Calculated properties

formula  space group  system  method  remark  result
Ru  -  at 10 GPa  AM05  -  D(E) averaged from about 0.2 eV below to about 0.2 eV above E$_{F}$ 0.760 states/eV per atom; ⟨v$_{F}$⟩ 6.816 10⁵ m/s
VNbCN  P3m1  -  DFT-LDA  -  D(E) averaged from about 0.2 eV below to about 0.2 eV above E$_{F}$ 0.490 states/eV per atom; ⟨v$_{F}$⟩ 3.689 10⁵ m/s
LuAuSn  F-43m  -1.6% uniaxial strain parallel to [001]  PW91  -  D(E) averaged from about 0.2 eV below to about 0.2 eV above E$_{F}$ 0.077 states/eV per atom
β-CoAl  -  -  DFT (r2SCAN)  -  D(E) averaged from about 0.2 eV below to about 0.2 eV above E$_{F}$ 0.372 states/eV per atom; ⟨v$_{F}$⟩ 3.416 10⁵ m/s
SnSb2Se2Te2  R-3m  -1.6% biaxial strain in the (0001) plane  SCAN  -  D(E) averaged from about 0.2 eV below to about 0.2 eV above E$_{F}$ 0.243 states/eV per atom
W  -  -  DFT-LDA  -  D(E) averaged from about 0.2 eV below to about 0.2 eV above E$_{F}$ 0.475 states/eV per atom; ⟨v$_{F}$⟩ 8.299 10⁵ m/s
TaNb2CO2  Cm  on the lattice of TaNb2CN2  DFT (r2SCAN)  -  D(E) averaged from about 0.2 eV below to about 0.2 eV above E$_{F}$ 0.495 states/eV per atom
fluorite HfH2  Fm-3m  -  DFT (r2SCAN)  -  D(E) averaged from about 0.2 eV below to about 0.2 eV above E$_{F}$ 0.385 states/eV per atom; ⟨v$_{F}$⟩ 2.936 10⁵ m/s
TaSnS$_{2}$  P6$_{3}$/mmc  -  revTPSS  -  D(E) averaged from about 0.2 eV below to about 0.2 eV above E$_{F}$ 0.287 states/eV per atom
BaCuZrO4  I4mm  at 8 GPa  PBE+U  doubtful  D(E) averaged from about 0.2 eV below to about 0.2 eV above E$_{F}$ 0.091 states/eV per atom
rock-salt ZrC  -  -  DFT (PBEsol)  -  D(E) averaged from about 0.2 eV below to about 0.2 eV above E$_{F}$ 0.153 states/eV per atom; ⟨v$_{F}$⟩ 5.631 10⁵ m/s
BaFe$_{2}$P$_{2}$  I4/mmm  (100) plane strained biaxially by -2%  DFT (PBEsol)  -  D(E) averaged from about 0.2 eV below to about 0.2 eV above E$_{F}$ 0.491 states/eV per atom; energy difference ΔE with respect to the unstrained lattice 8.331 meV per atom; average in-plane stress (tensile positive) -3.876 GPa